First-principles data

initially bare Al(111), after adsorbing 14.5 Cl per nm², 0.83 nm² cell / r2SCAN+rVV10 (remark: a rebuilt layer, which a real surface needn't reach) / mean Bader charge (added Cl bonded to 1 Al): -0.81 e / mean Cl-Al bond length (added Cl bonded to 1 Al): 2.081 Å
H-covered Si(100) at 8.5 H atoms/nm², starting from the clean p(2×2) buckled-dimer surface, lateral cell area of 1.18 nm² / r2SCAN+rVV10 (remark: a rebuilt layer, which a real surface needn't reach) / mean Bader charge (added H bonded to 1 Si): -0.67 e / mean H-Si bond length (added H bonded to 1 Si): 1.492 Å